First-principles data

formula, symmetry, case, method, remark, result, lab value
trigonal B1 Be12 C5, P-3m1, spin-orbit: if heavy, "phonons alone in r2SCAN, at 300 K", -, "phonon-limited resistivity at 300 K 23.50 μΩ cm; mean free path of electrons at 300 K in r2SCAN, with any correction for spin-orbit coupling 21.0 nm", -
tetragonal Bi1 Li1 S4 Sn1, P4/nnc, -, r2SCAN+rVV10, -, volume 24.1 Å³ per atom, -
tetragonal Al2 Sn1 Te1, I-42d, -, r2SCAN+rVV10, -, lattice thermal conductivity along a at 300 K by the Boltzmann equation in r2SCAN 19.28 W/(m K); lattice thermal conductivity along b at 300 K by the Boltzmann equation in r2SCAN 19.28 W/(m K); lattice thermal conductivity along c at 300 K by the Boltzmann equation in r2SCAN 16.67 W/(m K); free path beyond which half of the heat is carried at 300 K by the Boltzmann equation in r2SCAN 251.5 nm; mean lattice thermal conductivity with one isotope of each element at 300 K by the Boltzmann equation in r2SCAN 19.54 W/(m K); share of the heat-carrying phonons' scattering that is by four-phonon collisions at 300 K by the Boltzmann equation in r2SCAN 14.4 %, -
tetragonal Al1 Ca2 N4 Ta1, I-4, (112) face, DFT (r2SCAN), -, surface energy 1.67 J/m², -
MoB, P21/m, -, DFT (r2SCAN), -, formation energy -0.50 eV per atom, MoB (phase not stated): formation enthalpy -88 kJ/mol
tetragonal zinc orthotitanate, -, -, B3LYP, -, "electronic permittivity 4.42; lowest optical vibration at Γ 80 cm⁻¹; highest vibration at Γ, with the longitudinal shift 722 cm⁻¹", -
tetragonal Al1 Li1 Si1 Te4, I-4, (101) face, DFT (r2SCAN), may be polar, surface energy 0.38 J/m², -
GeNbCl5F3, P-1, -, DFT (r2SCAN), -, electronic permittivity by r2SCAN 2.66, -
rhombohedral Ga1 S2, R3m, "wavelength: 633, thickness: 10", "r2SCAN, for the best-conducting or the mean polarisation", -, energy of the lowest plasmon for the best-conducting or the mean polarisation 0.98 eV, -
hexagonal C6 Na1, P6/mmm, spin-orbit: if heavy, linear response in r2SCAN, -, electron-phonon coupling λ 0.77, -
trigonal B1 O6 Sb1 Te1, P31c, -, a fit to the RPA's screening (on r2SCAN's bands), -, inverse range of the screening 1.38 Å⁻¹, -
LiYZnAs2, P3m1, -, DFT (r2SCAN), -, formation energy -1.07 eV per atom, -
monoclinic Al6 Mg5 O14, P2/m, -, DFT (r2SCAN), -, volume 9.3 Å³ per atom, -
rhombohedral Ca1 Ni3 O7, R-3, temperature: 300, r2SCAN+U, -, lattice thermal conductivity along c at 300 K by the Boltzmann equation in r2SCAN+U 6.01 W/(m K); rise in the lattice thermal conductivity in r2SCAN+U at 300 K with one isotope of each element 2.9 %, -
tetragonal K1 O9 Sr2 Ta3, P4/mmm, -, DFT (r2SCAN), -, formation energy -3.11 eV per atom, -
tetragonal Ag5 Al2 Ni1, P4/mmm, -, DFT (r2SCAN), -, formation energy -0.18 eV per atom, -